{"formula": "MgSb₂Sr₂", "sg": "Cmc2₁", "case": "ε_[001] = -2.4%, uniaxial", "xc": "DFT-PBEsol", "lowest optical phonon at the zone centre (negative if imaginary) [cm⁻¹]": 60.22}
{"formula": "BiBrCa₂", "sg": "R3̄m", "case": "ε_[0001] = -1%, uniaxial", "xc": "DFT-HSE06", "lowest optical phonon at the zone centre (negative if imaginary) [cm⁻¹]": 31.06}
{"formula": "Cu₂NiTa", "sg": "P4mm", "xc": "MACE-MPA-0 (machine-learned potential)", "remark": "doubtful: it relaxed to a cell whose proportions differ from the given one's by over 8%", "lowest optical phonon at the zone centre (negative if imaginary) [cm⁻¹]": 85.88}
{"formula": "LiCuSc2Se4", "sg": "I-42m", "xc": "SevenNet-0 (machine-learned potential)", "lowest optical phonon at the zone centre (negative if imaginary) [cm⁻¹]": 44.77}
{"formula": "wurtzite BeO", "case": "ε_[11̄00] = +2%, uniaxial", "xc": "r2SCAN+D3(BJ)", "lowest optical phonon at the zone centre (negative if imaginary) [cm⁻¹]": 339.2, "mean electronic relative permittivity": 2.949, "long-wavelength refractive index (mean over directions)": 1.717, "experiment": "unstrained BeO (bromellite (wurtzite type), P63mc): refractive index = 1.719 (at 589 nm); unstrained BeO (wurtzite, P63mc): electronic permittivity = 2.95"}
{"formula": "AlB2-type B₂Zr", "case": "[112̄0], [11̄00] shear strain component = +6.75%", "xc": "DFT-HSE06", "lowest optical phonon at the zone centre (negative if imaginary) [cm⁻¹]": 439.2}
{"formula": "CdF₆MgRb₂", "sg": "Fm3̄m", "xc": "PET-MAD-S 1.6 (machine-learned potential)", "lowest optical phonon at the zone centre (negative if imaginary) [cm⁻¹]": 76.10, "mean lattice thermal conductivity at 300 K [W/(m K)]": 2.315, "mean lattice thermal conductivity at 300 K with a single isotope of each element [W/(m K)]": 2.327}
{"formula": "CV", "sg": "Cmcm", "case": "at the lattice parameters of VB", "xc": "DFT-PBEsol", "lowest optical phonon at the zone centre (negative if imaginary) [cm⁻¹]": -107.1}
{"formula": "rhombohedral Bi2Te3", "sg": "R-3m", "xc": "GFN1-xTB (tight binding)", "lowest optical phonon at the zone centre (negative if imaginary) [cm⁻¹]": 46.08}
{"formula": "AlIn₄Sb₅", "sg": "I4̄m2", "xc": "DFT-PBEsol", "lowest optical phonon at the zone centre (negative if imaginary) [cm⁻¹]": 34.01}
{"formula": "F₆NbZr", "sg": "Fm3̄m", "case": "at the lattice parameters of TiNbF₆", "xc": "DFT-PBEsol", "lowest optical phonon at the zone centre (negative if imaginary) [cm⁻¹]": -84.58}
{"formula": "MoN₂Sc₃Sn₂", "sg": "P3m1", "xc": "DFT-PBEsol", "lowest optical phonon at the zone centre (negative if imaginary) [cm⁻¹]": 66.44, "resistivity from phonons at 300 K (in the basal plane) [μΩ cm]": 17.45, "resistivity from phonons at 300 K (along c) [μΩ cm]": 137.3, "electron-phonon coupling constant λ": 0.358, "electrons' mean free path at 300 K [nm]": 9.090}
{"formula": "ZrSi4C5", "sg": "I-4", "xc": "DFT-r2SCAN", "lowest optical phonon at the zone centre (negative if imaginary) [cm⁻¹]": 234.0}
{"formula": "Br₅Li₃Tl₂", "sg": "C2/m", "xc": "DFT-PBEsol", "lowest optical phonon at the zone centre (negative if imaginary) [cm⁻¹]": 29.95, "mean electronic relative permittivity": 4.160, "long-wavelength refractive index (mean over directions)": 2.040}
{"formula": "Cu2IrZn", "sg": "P4/mmm", "xc": "DFT-r2SCAN", "lowest optical phonon at the zone centre (negative if imaginary) [cm⁻¹]": 138.1}
{"formula": "Gd₂N", "sg": "R3̄m", "xc": "MACE-MPA-0 (machine-learned potential)", "lowest optical phonon at the zone centre (negative if imaginary) [cm⁻¹]": 83.10}
{"formula": "S₂V₃", "sg": "I4/mmm", "xc": "r2SCAN+rVV10", "lowest optical phonon at the zone centre (negative if imaginary) [cm⁻¹]": 80.71}
{"formula": "As₄MgSn₂Zn", "sg": "Pc", "case": "at the lattice parameters of MgZnGe₂As₄", "xc": "DFT-r2SCAN", "lowest optical phonon at the zone centre (negative if imaginary) [cm⁻¹]": 32.97}
{"formula": "S₂Se₂SnV", "sg": "P3̄m1", "xc": "HSE06+D3(BJ)", "lowest optical phonon at the zone centre (negative if imaginary) [cm⁻¹]": 34.59}
{"formula": "CdH₆IrK", "sg": "F4̄3m", "xc": "DFT-PBEsol", "lowest optical phonon at the zone centre (negative if imaginary) [cm⁻¹]": 30.40, "mean electronic relative permittivity": 5.231, "long-wavelength refractive index (mean over directions)": 2.287, "birefringence (extraordinary less ordinary index)": 0.000}
{"formula": "CaTiIr2", "sg": "P4/mmm", "xc": "MACE-MPA-0 (machine-learned potential)", "lowest optical phonon at the zone centre (negative if imaginary) [cm⁻¹]": 72.74}
{"formula": "RuZn₆", "sg": "Fm3̄m", "xc": "PET-MAD-S 1.6 (machine-learned potential)", "lowest optical phonon at the zone centre (negative if imaginary) [cm⁻¹]": 84.58}
{"formula": "cubic O₂Zn", "xc": "DFT-r2SCAN", "lowest optical phonon at the zone centre (negative if imaginary) [cm⁻¹]": 131.9, "mean electronic relative permittivity": 3.792, "long-wavelength refractive index (mean over directions)": 1.947, "birefringence (extraordinary less ordinary index)": 0.000}
{"formula": "AgAu₃Zn₄", "sg": "R3̄m", "case": "[0001], [112̄0] shear strain component = +2.25%", "xc": "PET-OMat-S (machine-learned potential)", "lowest optical phonon at the zone centre (negative if imaginary) [cm⁻¹]": 30.45}
{"formula": "Co₂Fe", "sg": "C2/c", "xc": "MEAM (force field)", "lowest optical phonon at the zone centre (negative if imaginary) [cm⁻¹]": 113.7}
{"formula": "BaGeSrZn", "sg": "R3m", "xc": "DFT-PBEsol", "lowest optical phonon at the zone centre (negative if imaginary) [cm⁻¹]": 63.75}
{"formula": "Al₂As₂P₃Sb₃", "sg": "Imm2", "xc": "DFT (LDA)", "lowest optical phonon at the zone centre (negative if imaginary) [cm⁻¹]": -45.81}
{"formula": "GeKO₃", "sg": "P4mm", "xc": "DFT-PBEsol", "lowest optical phonon at the zone centre (negative if imaginary) [cm⁻¹]": 119.1}
{"formula": "BaSr2MgSi2O8", "sg": "P-3m1", "xc": "CAM-B3LYP", "lowest optical phonon at the zone centre (negative if imaginary) [cm⁻¹]": 70.12}
{"formula": "GeS₂Se₂Si", "sg": "P3̄m1", "xc": "rVV10", "lowest optical phonon at the zone centre (negative if imaginary) [cm⁻¹]": 26.28}
{"formula": "FeCuN", "sg": "P4/nmm", "xc": "DFT-HSE06", "lowest optical phonon at the zone centre (negative if imaginary) [cm⁻¹]": 84.17}
{"formula": "GaBr2I", "sg": "P-1", "case": "at 6 GPa", "xc": "BEEF-vdW", "lowest optical phonon at the zone centre (negative if imaginary) [cm⁻¹]": 44.29}